Calculated properties

When the Ag2ScGaSe4(1 1 0) surface (#82) (top layer Se, then AgSc, from the bulk band edges) is calculated with r2SCAN+rVV10, the electron affinity is 5.0 eV. When the CuAlTeSe(1 0 1) surface (#24) (top layer Cu, then Te, from the bulk band edges) is calculated with r2SCAN, the electron affinity is 3.8 eV. We ran HSE06 on the zinc hexafluorostannate(01-12) surface (#148) (top layer half a layer of F, then 2 F and ZnSn, from the bulk band edges) and found that its electron affinity is 5.6 eV. When the AgAlTeS(1 1 0) surface (#24) (top layer S, then AgAl, from the bulk band edges) is calculated with HSE06, the electron affinity is 4.1 eV. When the ordered AgIn0.5Ga0.5TeSe(1 1 -1) surface (#5) (top layer Ag, then Se, from the bulk band edges) is calculated with r2SCAN+rVV10, the electron affinity is 4.8 eV. We ran HSE06 on the Al5O3N3(0 1 0) surface (#25) (top layer AlN, then AlN and O, from the bulk band edges) and found that its electron affinity is 1.8 eV. When the (01-1) surface of La8Cu3O16 (P1) (ending in La over O and O, from the bulk band edges) is calculated with r2SCAN, the electron affinity is 3.1 eV. When the lithium arsenide(0001) surface (#194) (top layer Li, then LiAs, from the bulk band edges) is calculated with r2SCAN, the electron affinity is 2.0 eV. When the yttrium sulfide(1 0 1) surface (#62) (top layer S, then S and YS, from the bulk band edges) is calculated with r2SCAN, the electron affinity is 5.2 eV. We ran r2SCAN on the calcium nitride bromide(10-14) surface (#166) (top layer Ca, then NBr, from the bulk band edges) and found that its electron affinity is 1.1 eV. When the phenakite-type FLiBe(10-11) surface (top layer Be, then Li, from the bulk band edges) is calculated with HSE06, the electron affinity is 0.1 eV. When the (111) surface of Cu2MgSiSeS3 (Cm) (ending in Cu over S, from the bulk band edges) is calculated with HSE06, the electron affinity is 3.3 eV. We ran HSE06 on the bismuth sulfate(1 0 0) surface (#15) (top layer O, then O, from the bulk band edges) and found that its electron affinity is 3.0 eV. We ran r2SCAN+U on a (1 0 1)-oriented surface of PbCrO(BO3) (#62) (top layer O, then B, Pb, 2 O, Pb and O, from the bulk band edges) and found that its electron affinity is 3.4 eV. We ran r2SCAN on the bismuth trifluoride(0 0 1) surface (#62) (top layer 2 F, then F, from the bulk band edges) and found that its electron affinity is 2.3 eV. When the CsFe2Se3(0 1 0) surface (#63) (top layer Cs, then Se, from the bulk band edges) is calculated with HSE06, the electron affinity is 3.1 eV.